DFT results

crystal, symmetry, functional, real part of the dielectric function at 633 nm, Im(ε) at 633 nm
hexagonal DyAgSn, P63mc, r2SCAN, 13, 34
tetragonal YZn9Al2, I41/amd, r2SCAN, -16, 42
La4N3S, R-3m, r2SCAN, 4.9, 0.30
Sr2Cu2SbAs, P-6m2, r2SCAN, 25, 13
monoclinic Au5In6, C2/m, r2SCAN, -23, 18
La12Ru6Sn, Im-3, r2SCAN, -3.2, 24
Cu10Si3, P63/m, r2SCAN, -5.4, 27
monoclinic YAu4Zn, C2/m, r2SCAN, -12, 13
rhombohedral Y8SiP3Te4, R-3m, r²SCAN+rVV10, 6.0, 7.6
orthorhombic TiPt5, Cmmm, r2SCAN, -3.0, 45
cubic Ca3Ir4Sn4, I-43m, r2SCAN, 4.8, 11
hexagonal Ca2IrZn3, P63/mmc, r2SCAN, -7.9, 13